We ran rSCAN on the (10-10) surface of Ga3As2Sb (P31m) (18.5 Å film) (remark: doubtful: it includes the strain energy of another functional's geometry) and found that its surface energy is 0.5 J/m^2.
When the (001) surface of Pt8Te (I4/mmm) (5.9 Å film) is calculated with r2SCAN+SOC (remark: doubtful: it includes the strain energy of another functional's geometry), the surface energy is 1.6 J/m^2.
When the NiScTi (10-10) surface (P-62m) (14.5 Å thin film) is calculated with SevenNet-0 (machine-learned potential), the surface energy is 1.8 J/m^2.
When the alpha-titanium (10-11) surface (6.6 Å thin film) is calculated with MEAM (force field), the surface energy is 2.4 J/m^2. When Ti (P63/mmc) is measured, the mean surface energy is 1.7 J/m².
When the Br5Cs2MoO (100) surface (I4mm) (3.7 Å thin film) is calculated with PBEsol, the surface energy is 0.1 J/m^2.
When the Al3Ni2Pd (101) surface (P4/mmm) (13.8 Å thin film) is calculated with MACE-MPA-0 (machine-learned potential), the surface energy is 1.9 J/m^2.
We ran PBEsol on the Ru2Si4Zr3 (010) surface (C2/m) (6.0 Å thin film) and found that its surface energy is 2.3 J/m^2.
When the Ca3FeN3 (001) surface (Cmcm) (5.0 Å thin film) is calculated with PBEsol, the surface energy is 0.9 J/m^2.
We ran HSE12s on the Cu2Pt (10-10) surface (P-3m1) (6.9 Å thin film) (remark: doubtful: it includes the strain energy of another functional's geometry) and found that its surface energy is 1.8 J/m^2.
When a (100)-oriented surface of rubidium copper trichloride (RbCuCl3) (I4/mcm) (14.1 Å thin film) is calculated with BEEF-vdW (remark: doubtful: it includes the strain energy of another functional's geometry), the surface energy is 0.2 J/m^2.
When the Cd3S2Te3Zn2 (11-20) surface (R3m) (4.3 Å thin film) is calculated with HSE06, the surface energy is 0.1 J/m^2.
When the (110) surface of Ta4WMo5 (P4/mmm) (9.0 Å film) is calculated with MACE-MPA-0 (machine-learned potential), the surface energy is 2.8 J/m^2.
We ran PBEsol on the NbRu2V (110) surface (P4/mmm) (4.1 Å thin film) and found that its surface energy is 2.8 J/m^2.
We ran optB88-vdW on the (10-10) surface of RbTlI2 (R-3m) (8.7 Å film) (remark: doubtful: it includes the strain energy of another functional's geometry) and found that its surface energy is 0.3 J/m^2.
We ran r2SCAN on the Mo5W4Zr (101) surface (P4/mmm) (12.4 Å thin film) and found that its surface energy is 3.4 J/m^2.
We ran BLYP on the (10-10) surface of Y3IrNi2Al3 (P-62m) (6.0 Å film) (remark: doubtful: it includes the strain energy of another functional's geometry) and found that its surface energy is 1.2 J/m^2.
When the Ba2MnO4 (100) surface (I4/mmm) (9.8 Å thin film) is calculated with PBEsol (remark: not the ground state), the surface energy is 1.0 J/m^2.
We ran r2SCAN on the (010) surface of Pb3S2Te (C2/c) (13.0 Å film) and found that its surface energy is 0.2 J/m^2.
When the (010) surface of MgMnF4 (C2/c) (10.8 Å film) is calculated with HSE06, the surface energy is 0.3 J/m^2.
When the BeTe2Zn (010) surface (Cm) (10.3 Å thin film) is calculated with r2SCAN+SOC (remark: doubtful: it includes the strain energy of another functional's geometry), the surface energy is 0.4 J/m^2.
We ran PET-OMat-S (machine-learned potential) on the BaCoLa2 (11-20) surface (R-3m) (8.1 Å thin film) and found that its surface energy is 0.5 J/m^2.
When the (001) surface of Ti6CoCu5 (C2/m) (6.3 Å film) is calculated with LDA (remark: doubtful: it includes the strain energy of another functional's geometry), the surface energy is 2.4 J/m^2.
We ran PBEsol on the GeIrTi (11-20) surface (P-6m2) (4.2 Å thin film) and found that its surface energy is 2.0 J/m^2.
We ran HSE06 on the CdSe4TeZn4 (010) surface (Imm2) (8.2 Å thin film) and found that its surface energy is 0.3 J/m^2.
When the AgCl6CuTl2 (100) surface (I4/mmm) (6.9 Å thin film) is calculated with r2SCAN, the surface energy is 0.2 J/m^2.
We ran HSE06 on the BaRh2Sb (10-10) surface (R-3m) (5.2 Å thin film) (remark: doubtful: it includes the strain energy of another functional's geometry) and found that its surface energy is 0.9 J/m^2.
We ran PBEsol on the MnNi2Zn (100) surface (I4/mmm) (3.7 Å thin film) and found that its surface energy is 2.1 J/m^2.
When the Al7Ga5 (100) surface (C2/m) (13.1 Å thin film) is calculated with PBEsol, the surface energy is 0.8 J/m^2.
We ran r2SCAN on the Au2Bi3 (0001) surface (P63/mmc) (6.7 Å thin film) and found that its surface energy is 0.4 J/m^2.
We ran HSE06 on the AsCo2PSr (100) surface (I4mm) (3.8 Å thin film) (remark: doubtful: it includes the strain energy of another functional's geometry) and found that its surface energy is 0.8 J/m^2.
We ran rMS-RPBEl on the (101) surface of MgPd5Ag4 (P4/mmm) (12.3 Å film) (remark: doubtful: it includes the strain energy of another functional's geometry) and found that its surface energy is 1.3 J/m^2.
We ran r2SCAN on the (100) surface of Hf2TiC2 (C2/m) (9.5 Å film) and found that its surface energy is 2.8 J/m^2.